Computed values

r2SCAN meta-GGA run on cubic NbWFe4 in No. 216 finished: magnetization M = 1.62 μB per atom
r2SCAN meta-GGA run on hexagonal La3Pd2PtIn3 in No. 189 finished: average Bader charge of La = 1.44 e, average Bader charge of Pd = -1.31 e, average Bader charge of Pt = -1.52 e, average Bader charge of In = -0.06 e
r2SCAN meta-GGA run on tetragonal Li2Mg2PdCuSn2 in No. 115 finished: D(E_F) with spin-orbit interaction = 0.19 per eV per atom
r²SCAN+rVV10 run on tetragonal SrEu2SbBr3 in No. 123 finished: formation energy from the elements = -1.96 eV atom⁻¹
r²SCAN shifted to the HSE06 gap run on euclase (BeAlSiO4(OH)) finished: refractive index in the long-wavelength limit = 1.62, ε_inf = 2.63, refractive index at a wavelength of 589 nm = 1.63, birefringence Δn at long wavelengths = 0.022, Δn at 589 nm = 0.022, constringence = 95 [experimental value: refractive index 1.66 (euclase, at 589 nm), size of the birefringence 0.019 (euclase, single crystal, at 589 nm)]
HSE06 hybrid DFT run on YbPu(PO4)2 in C2 finished: calculated E_gap = 1.15 eV
r²SCAN+U run on CsCeTa2O7 in P4/mmm finished: hull distance = 15 meV/atom, mass density = 7.19 g/cm³
r2SCAN meta-GGA run on V3W2Si3 in Ibam (remark: metallic, and in good metals electrons carry most of the heat) finished: ratio of bulk to shear moduli (K/G) = 1.71, longitudinal elastic wave velocity (v_l) = 6.80 km s⁻¹, transverse sound velocity = 3.90 km s⁻¹, v_m = 4.33 km s⁻¹, Debye temp. = 543 K, lower limit of lattice thermal conductivity = 1.4 W/(m·K)
r2SCAN meta-GGA run on tetragonal MgPt7Ge2 in No. 139 finished: N(E_F) = 0.49 per eV per atom
r2SCAN meta-GGA run on Sr2Cu2HfSe5 in C2/m finished: n-type DOS effective mass = 0.65 m_0, conduction band effective density of states N_c at 300 K = 1.3e+19 per cm³, energy separation to the next conduction band = 1.35 eV, hole eff. mass = 0.70 m_0, density-of-states mass m_d* for holes = 0.81 m_0, valence-band effective DOS at 300 K = 1.8e+19 per cm³
r²SCAN+rVV10 run on rhombohedral La8As4PS3 in No. 166 finished: elastic constant C11 = 136 GPa, elastic constant C12 = 41.7 GPa, elastic constant C13 = 57.2 GPa, elastic constant C33 = 117 GPa, elastic constant C44 = 63.2 GPa, elastic constant C14 = -22.3 GPa
r2SCAN meta-GGA run on orthorhombic SrNi5Zn7 in No. 44 finished: N(E_F) = 0.39 per eV per atom